Simulation summary

CuRb4KO2Se [P4/mmm, No. 123] / r2SCAN / m_e* 0.59 m_e
CaSn2Se3 [P-3m1] / r2SCAN / m_e* 0.19 m_e
AgGaSnO4 [I-4] / vdW-DF3-opt1 / m_e* 0.26 m_e
Rb4TeHI [I4mm, No. 107] / PBEsol / m_e* 0.48 m_e
Cs2RbAs [Fm-3m, No. 225] / LDA (remark: doubtful: the gap is so narrow that the bands may be inverted) / m_e* 0.14 m_e
TiAg2CdS4 [I-4, No. 82] / PBEsol / m_e* 0.73 m_e
AlB4N5 [I-4, No. 82] / rev-vdW-DF2 / m_e* 0.42 m_e
SrLiP [P4/nmm, No. 129] / r2SCAN / m_e* 0.26 m_e
Sr3AsIBr2 [P4/mmm] / r2SCAN / m_e* 0.37 m_e
MgBa2Se2Cl2 [I4/mmm, No. 139] / PBEsol (remark: doubtful) / m_e* 0.67 m_e
Ga3PAsSb [Imm2, No. 44] / r2SCAN / m_e* 0.06 m_e
Cd2SrTeO6 [R-3, No. 148] / PBEsol / m_e* 0.28 m_e
NaBiS2 [R3m] / PBEsol / m_e* 0.22 m_e
BeZnTe2 [P3m1] / WC / m_e* 0.35 m_e
HgAg2GeTe4 [I-42m, No. 121] / HSE06 (remark: doubtful: the gap is so narrow that the bands may be inverted) / m_e* 0.03 m_e
Al4PAsSb2 [Amm2, No. 38] / HSE06 / m_e* 0.22 m_e
LiNa2N9 [C2/m, No. 12] / r2SCAN / m_e* 1.24 m_e
AsInO3 [Pna2_1, No. 33] / SCAN+rVV10 / m_e* 1.01 m_e
BeHg2S3 [Imm2] / PBEsol / m_e* 0.10 m_e
CdInAlTe4 [I-4] / PBEsol / m_e* 0.13 m_e
SrH4O2BrCl [Cm, No. 8] / MS0 / m_e* 0.46 m_e
GaTlAg2SSe3 [P1, No. 1] / r2SCAN (remark: doubtful: the gap is so narrow that the bands may be inverted) / m_e* 0.05 m_e
TlSbF4 [C2, No. 5] / WC (remark: doubtful: it relaxed to a cell whose proportions differ from the given one's by over 8%) / m_e* 0.85 m_e
CdAuCuGeS3Te [P1, No. 1] / vdW-DF-C09 / m_e* 0.23 m_e